Computed values

According to HSE06+SOC, the interface of SiGe (Ge content 84.375%) with SiGe (Ge content 62.5%) on a (001) Si0.5Ge0.5 substrate has a barrier height for electrons going from Si0.15625Ge0.84375 to Si0.375Ge0.625 of -0.086 eV, a barrier height for holes going from Si0.15625Ge0.84375 to Si0.375Ge0.625 of 0.227 eV, a calculated bandgap of Si0.15625Ge0.84375 of 0.794 eV and a calculated bandgap of Si0.375Ge0.625 of 0.936 eV.

According to r2SCAN with HSE06 band edges, Hf5Si3/silicon(001), with Au segregation (remark: this method failed its lab check) has an n-SBH of 0.35 eV and a p-SBH of 0.76 eV.

According to r2SCAN, Ti in place of Pt at the interface of PtSi(001) on Si(001) (0.84×10¹⁴ per cm²) (remark: the Fermi level reaches a band edge; an idealized interface; this method failed its lab check) has an n-type Schottky barrier height of 0.69 eV and a φ_B,p of 0.09 eV.

At the r2SCAN+rVV10 with HSE06 band edges level, titanium silicon carbide (0001)/silver aluminum sulfide (103) (remark: this method failed a lab check: a barrier's change between two metals on one substrate) shows an n-SBH of 0.73 eV and a p-SBH of 2.46 eV.